BCl3 on clean tetragonal SrTiO3(001) with an outermost TiO2 layer, not dissociated, surface concentration 0.83E14 cm-2 / r²SCAN+rVV10 (remark: the real surface's reconstruction is left out) / shortest bond from adsorbate Cl to surface Ti: 2.54 Å / shortest bond from adsorbate B to surface O: 1.39 Å / largest change in B-Cl bond length on adsorption: 0.213 Å